DFT results

A 2D slab of 4H-tin(IV) selenide (thickness of 3 layers) was studied in DFT-HSE06 (remark: doubtful), where its electron affinity (EA) equals 5.27 eV. Measurements on SnSe2 (P-3m1) find an electron affinity of 5.18 eV (n-type). A (112̄0) slab of rhombohedral magnesium metasilicate (MgSiO₃) (space group No. 161) (9.7-Å-thick slab) was studied in PBEsol+D3(BJ), where its electron affinity (EA) equals 2.87 eV. A 2D slab of beta-gallium(II) sulfide (1 monolayer) was studied in r2SCAN+rVV10, where its electron affinity (EA) equals 3.73 eV. A sheet of Si3H (space group P-3m1) (1 layer) was studied in DFT-PBEsol, where its electron affinity (EA) equals 3.82 eV. The (11-20) surface of Na3LiS4 (space group P-6m2) (4.3 Å film) was studied in DFT (LDA), where its electron affinity (EA) equals 2.34 eV. Within DFT-PBE, a 2D slab of rhombohedral YBiTe₃ (space group No. 160) (thickness of 2 layers) (remark: doubtful) is found to have an electron affinity (EA) of 5.66 eV. Within DFT-PBEsol, a (001)-oriented rock salt silver(I) chloride surface (14.0-Å-thick slab) is found to have an electron affinity (EA) of 4.69 eV. Experimentally, AgCl (Fm-3m) has an electron affinity of 3 eV. The (010) surface of Al3InN4 (space group Cm) (8.0 Å film) was studied in DFT-r2SCAN, where its electron affinity (EA) equals 3.58 eV.